First-principles data

| Compound | Case | Method | Remark | Result |
|---|---|---|---|---|
| amorphous SiO2 film surface with an areal OH density of 4.1/nm² | reaction O-H* + Hf(NMe2)4 → O-Hf(NMe2)3* + HNMe2 (Hf(NMe2)4 = tetrakis(dimethylamido)hafnium) at a full inhibitor layer of butyltrihydroxysilane (bound by Si(nBu)(OH)3 + H* → SiC4H11O2* + H2O; 2.8 per nm²), less one molecule per cell,, 1.45 nm² surface unit cell | rev-vdW-DF2//r2SCAN+rVV10 | not checked against measurements; one patch of a glass that a learned potential made; the slab has a lower form | reaction energy from the separated reactants to the adsorbed products -2.31 eV; overall energy change of reaction from isolated reactants to isolated products -1.66 eV |
| CHCC(a) → CCC(a) + H(a) on the Si-terminated (10-12) face of NbSi2 | - | RPBE//rev-vdW-DF2 | not checked against measurements; the surface itself rearranges | reaction energy E_rxn, non-interacting separate adsorbates 0.27 eV |
| clean (110) surface of tungsten | reaction HfI4 → HfI3* + I* at a full inhibitor layer of pyridine (bound by pyridine → C5H4N* + ½ H2; 4.7 per nm²), less one molecule per cell,, 1.48 nm² surface unit cell | r2SCAN+rVV10 | not checked against measurements; the inhibitors move aside, over an unknown barrier | reaction energy from the separated reactants to the adsorbed products -3.10 eV |
| the reaction CH3C(N)NH* → CH3C(N)N* + H* on Al/Co-terminated CoAl(110) | - | r2SCAN+rVV10//rev-vdW-DF2 | not checked against measurements; the slab's lower magnetic state isn't used | reaction energy E_rxn, non-interacting separate adsorbates -0.29 eV |